Calculated properties

With ωB97X-D3(BJ), we obtain for the protonolysis reaction SiH$_3$N(CH$_3$)$_2$(g) + HBr(g) → SiH$_2$BrN(CH$_3$)$_2$(g) + H$_2$(g) a Si-Br distance (new bond in the first product) of 2.24 Å, a Si-Br Mayer bond order (new bond in the first product) of 1.09, a Hirshfeld charge on the Si in the first product of 0.35 e, a H-H distance (new bond in the second product) of 0.76 Å and a H-H Mayer bond order (new bond in the second product) of 1.00.
With transition-state theory on r2SCAN+rVV10, we obtain for the reaction O-H* + O-Mg(EtCp)* → (O)2Mg* + EtCpH (later ligand exchange; following O-H* + Mg(EtCp)2 → O-Mg(EtCp)* + EtCpH; the grafted Mg is bonded to one O and one OH of the surface) on amorphous SiO$_2$ with a surface OH density of 4.1 nm⁻² (1.45 nm² supercell) (remark: this method missed its lab check on barriers; one patch of a glass that a learned potential made; the products lie above the transition state) a log10 of the rate constant of crossing the barrier in s⁻¹ (from the start of the path, 100 °C) of 6.2, a log10 of the rate constant of crossing the barrier in s⁻¹ (from the start of the path, 200 °C) of 7.6, a log10 of the rate constant of crossing the barrier in s⁻¹ (from the start of the path, 300 °C) of 8.5 and a log10 of the rate constant of crossing the barrier in s⁻¹ (from the start of the path, 400 °C) of 9.1.
With r2SCAN meta-GGA, we obtain for a Zn atom (bonded to 4 O; 2.19 Å from the defect) at an O vacancy (charge 0; the missing O was bonded to 1 In, 1 Ga and 1 Zn; nearest metals In at 1.8 Å, Ga at 2.0 Å, Zn at 2.2 Å, In at 3.3 Å and In at 3.5 Å) in amorphous In-Ga-Zn-O (In:Ga:Zn = 2:3:1) (remark: such values missed their lab check; a learned potential made the glass; includes a lasting rearrangement of the glass) a quadrupole coupling C_Q of ⁶⁷Zn of -14.9 MHz and a field-gradient asymmetry η of 0.13.
Calculations on Mn$_{W}$ in WO$_3$ (P2$_1$/c) with HSE06 hybrid DFT (remark: a charge may not be stable; this method missed its lab check) yield a lowest stable charge of -5 e.
With r2SCAN+rVV10, we obtain for an O atom (in a molecule with no bond to the surface; bonded to C; accepting 2 H bonds from O) of intact adsorbed butanal on hydroxylated α-Al2O3(0001), with 15.3 bridging OH per nm² (coverage 0.73 per nm²) a bond length O-C of 1.22 Å, a shortest hydrogen-bond length from H to its acceptor (accepted from O) of 2.00 Å and a height above the adsorbate-free surface's top heavy atom of 2.5 Å.
Calculations on an O atom (bonded to 3 Ga at 1.82 to 1.89 Å) (the higher in coupling of 2 such) in amorphous In-Ga oxide (In:Ga = 1:5) (defect-free, quenched sample 8) with HSE06 on r2SCAN geometries (remark: such values missed their lab check; a learned potential made the glass) yield a quadrupole coupling C_Q of ¹⁷O of 6.27 MHz.
With r2SCAN meta-GGA, we obtain for Zr$_{La}$ in cubic La$_2$O$_3$ (Ia$\bar{3}$) (at the 8a Wyckoff position with 6 O nearest neighbours, average distance 2.45 Å) (remark: this charge state isn't settled) a distance from the Zr atom to its nearest neighbour, O (charge +1) of 2.17 Å, a displacement of the Zr atom from the lattice site (charge +1) of 0.00 Å, a distance from the Zr atom to its nearest neighbour, O (charge -1) of 2.12 Å and a displacement of the Zr atom from the lattice site (charge -1) of 0.33 Å.
Calculations on the reaction Ge-Ge + NH3 → Ge-NH2 + H-Ge of one molecule with one Ge-Ge bond in amorphous-phase GeSe (representative site, bond length 2.64 Å, first shell of attacked Ge: 2 Se + 1 Ge, first shell of leaving Ge: 2 Se + 2 Ge at 109°, 111°, 131° to the bond) with r2SCAN+rVV10 (remark: a learned potential made the glass; other bonds change too; includes a lasting rearrangement of the glass) yield a zero-point correction to the transition-state energy (relative to the free gas and the empty glass) of -0.09 eV and a zero-point correction to the reaction energy (from the free gas and the empty glass) of -0.02 eV.
With a mean-field microkinetic model on rev-vdW-DF2 (worse than guessing on published processes), we obtain for the Ru(Me-amd)2(CO)$_2$/O$_2$ thermal ALD process for Ru on Ru(10$\bar{1}$1) (doses: 10 Pa for 2 s then 100 Pa for 10 s, with 5 s purges, Me-amd: N,N'-dimethylacetamidinate) (remark: this model missed its lab check; the precursor already loosens a ligand as it lands; the model has no sink for the precursor's carbon, so any that stays limits growth; no sign that the precursor is stable; saturation is unsure, as dense layers rebuild the surface; rests on which adsorbates are assumed to crowd each other; the precursor may go on decomposing, so the real window may end far lower; the film may be impure) a highest temperature of the ALD window (scanned from 50 to 400 °C) of 400 °C.
Calculations on Si on Al's site in Ru2Al3 (I4/mmm) (the lowest of the inequivalent sites) with RPBE on r2SCAN geometries (remark: not checked against measurements) yield a solution energy (against bulk Si and bulk Al) of -0.21 eV.
With ωB97M-V/C-PCM//B3LYP-D4, we obtain for Al-N bond breaking by acid hydrolysis (H3O⁺, aqueous) in the AlCl2(H2O)-NH2 cluster model of AlN (3 further explicit waters, etchant at 1 mol/L, hydrolysis) (remark: this method missed its lab check; the metal has fewer neighbors than in many solids, so may react far more easily than its film; the metal may hold too few waters; ωB97M-V's barriers on metals are below measured ones) a Gibbs energy barrier at 25 °C (largest rise from the reactants or any minimum reached first) of 61.9 kJ/mol and a log10 of the Eyring rate per bond in s⁻¹ (25 °C, 1 mol/L of etchant) of 1.9.
With LAK on r2SCAN geometries, we obtain for a Ga atom (bonded to 4 O; 3.53 Å from the defect) at an O vacancy (charge +2; the missing O was bonded to 3 Ga; nearest metals Ga at 1.6 Å, Ga at 2.1 Å, Ga at 2.2 Å, Ga at 3.1 Å and Ga at 3.3 Å) in Ga$_2$O$_3$ with an amorphous structure (remark: such values missed their lab check; a learned potential made the glass; includes a lasting rearrangement of the glass) a quadrupole coupling C_Q of ⁷¹Ga of -7.8 MHz.
With r2SCAN meta-GGA, we obtain for an O atom (bonded to 3 Ga; 3.23 Å from the defect) at interstitial H (charge -1; as a hydroxyl; nearest metals Ga at 2.5 Å, In at 2.7 Å, In at 3.0 Å, Ga at 3.1 Å and Zn at 3.1 Å) in amorphous In-Ga-Zn oxide (In:Ga:Zn = 1:2:1) (remark: not checked against measurements; a learned potential made the glass; it may ionize in a larger cell; metals trap two of the electrons, and in HSE06 such forms are almost never as stable as charge +1; without the cell's charged background, about 0.2 eV higher per unit of positive charge; with the core hole its sign may differ) an initial-state O 1s binding-energy shift (relative to its element's mean in the defect-free film) of 0.27 eV and an initial-state O 1s binding-energy shift (relative to the same atom without the defect) of 0.24 eV.
With rev-vdW-DF2, we obtain for an ordered monolayer of the thiol C11H24OS (R-SH → RS* + ½ H2, R = 11-hydroxyundecyl) on bare Au(111) (5.49 molecules per nm², 2 per cell) (remark: this kind of calculation missed its lab check; without the metal adatoms that real thiolates bind; without the herringbone reconstruction) a monolayer thickness (from the uncoated surface's top atom to the molecules', not counting H) of 15.9 Å.
With RPBE on r2SCAN geometries, we obtain for La$_{Hf}$ in HfC (Fm$\bar{3}$m) (remark: not checked against measurements) a solution energy (against bulk La and bulk Hf) of 4.76 eV.
Calculations on O vacancy close to the Si(001)/SiO$_2$ interface (0.0 Å into the Si from interface 1, total charge 0, reaction: among the atoms of Si-Si + HCl, a step that breaks Si-Si and Cl-H and forms Si-H, Si-H and Si-Cl) with r2SCAN meta-GGA (remark: one path at one site in one model; a more direct path may be much lower; not checked against measurements) yield a forward barrier of 1.11 eV and a reverse barrier of 0.57 eV.
With r2SCAN meta-GGA, we obtain for F on O's site next to a vacancy of Zn in wurtzite ZnO (P63mc) (net spin 1 μB at charge 0 and 0 μB at charge -1) a mass-weighted displacement ΔQ between the charge states (0/-1) of 0.80 amu^½ Å and a largest displacement of an atom between the charge states (0/-1) of 0.06 Å.
With r2SCAN meta-GGA, we obtain for GaN:Zn,Ge (8.33 and 8.33 cat%, respectively), layered hexagonal structure with the layers fixed flat (cell and ions relaxed to zero stress, single Ga$_{40}$Zn$_4$Ge$_4$N$_{48}$ SQS cell) (remark: not checked against measurements) an energy relative to the wurtzite phase of 461.2 meV per formula unit.
With LAK ΔSCF on r2SCAN geometries, we obtain for an O atom (neighbours Zn at 1.91 Å (which has 4 O), Zn at 1.93 Å (4 O), In at 2.08 Å (4 O); 2.58 Å from the defect) at an O vacancy holding two H (charge 0; as two H on metals; the missing O was bonded to 3 In and 1 Zn; nearest metals In at 1.7 Å, Zn at 2.3 Å, In at 2.4 Å, In at 2.7 Å and In at 3.6 Å) in amorphous In-Zn-O with In:Zn = 1:3 (remark: not checked against measurements; a learned potential made the glass) a core-level O 1s binding-energy shift (relative to its element's mean in the defect-free film) of -1.00 eV.
With HSE06 hybrid DFT, we obtain for the (Ge$_{Ga}$–Fe$_{Ga}$) defect complex in alpha-GaN (charge +1, spin 5/2, about Cs symmetry, nucleus: Ga with 4 N at 1.94 to 1.95 Å, 3.18 Å from the atom with the most spin, mean of 2 alike) a net spin on the atom (in its Voronoi cell) of 0.009 electrons, a net s spin on the atom (in its PAW sphere) of 0.002 electrons, a net p spin on the atom (in its PAW sphere) of 0.004 electrons and a net d spin on the atom (in its PAW sphere) of 0.004 electrons.
Calculations on Mo-doped Zn$_2$SnO$_4$ (P$_{4122}$), 12.5% Mo_Zn, 3.1×10²¹ cm⁻³ (periodic neutral impurity centers, 6 O in the first coordination shell, pristine r2SCAN lattice vectors, non-SOC calculation) with LAK on r2SCAN geometries (remark: the same calculation in HSE06 missed its lab check) yield an optical effective mass along c (undoped host with as many electrons in rigid bands) of 0.566 m_e and an optical effective mass perpendicular to c (undoped host with as many electrons in rigid bands) of 0.579 m_e.
With HSE06 (relaxed in HSE06), we obtain for interstitial H in amorphous In-Y-O with an In/Y atomic ratio of 5/1 (remark: a learned potential made the glass; not checked against measurements; leaves out levels buried in the valence band; some of its traps are shallow in r2SCAN, and may ionise in a larger cell) a standard deviation over sites of the filled Kohn-Sham defect level (charge -1, as a hydroxyl beside two trapped electrons) of 0.26 eV.
With r2SCAN on r2SCAN+rVV10 geometries, we obtain for a t-Hf$_{0.5}$Zr$_{0.5}$O$_2$ (101) slab in vacuum (P42/nmc, 6 cation layers) (indexed on a 3.6 × 3.6 × 5.2 Å cell, Hf and Zr in alternate planes, with 2 H2O taken up on each face, doped with 2 Gd for Hf and 1 O vacancy per 45 Å² cell, dopants in the second cation layer at the face with the higher vacuum level before doping) (remark: not checked against measurements; includes a lasting rearrangement of the host; includes a move of the O vacancy to the surface; sensitive to the arrangement of H) a change on doping in the vacuum-level step (face with the higher vacuum level before doping minus face with the lower vacuum level before doping) of -1.75 eV.
With r2SCAN-D4/SMD//B3LYP-D4, we obtain for acid hydrolysis of the Si–O bond in Si(OH)$_3$-OAl(OH)$_2$(H$_2$O) (aluminum silicate cluster model) with H$_3$O⁺ in aqueous solution (3 additional explicit water molecules, 1 M etchant, associative mechanism) (remark: this method missed its lab check; includes the metal's uptake of water; the metal may hold too few waters; forms with a further bridge, which can be much lower, were left out) a Gibbs energy of the product complex relative to the separated reactants (25 °C) of -5.3 kJ/mol.